Task: estimate the r2SCAN+rVV10 result for La3MgO (space group Pm-3m).
Answer: R at λ = 450 nm 60 %, R at λ = 550 nm 67 %, R at λ = 633 nm 68 % and R at λ = 650 nm 67 %

Q: What does r²SCAN give for La2RhAgIn (space group P21/m)?
A: The R at λ = 450 nm is 50 %, the R at λ = 550 nm is 51 %, the R at λ = 633 nm is 50 % and the R at λ = 650 nm is 51 %.